First-principles data

According to r²SCAN+rVV10, HCl/β-Si3N4(10-10) (4.5 molecules nm⁻² adsorbed on the clean surface) (1.32 nm^2 surface supercell) (remark: a rebuilt layer, which a real surface needn't reach) has a valence band maximum of the slab's upper half relative to vacuum of -6.17 eV and a CBM of the slab's upper half vs. vacuum of -1.49 eV.
According to r²SCAN+rVV10, an amorphous HfO2 surface with an initial OH density of 6.7 nm⁻², after uptake of 5.0 HF nm⁻² (1.20 nm^2 surface supercell) (remark: a rebuilt layer, which a real surface needn't reach; one patch of a glass that a learned potential made) has a valence band maximum of the slab's upper half relative to vacuum of -6.93 eV and a CBM of the slab's upper half vs. vacuum of -1.82 eV.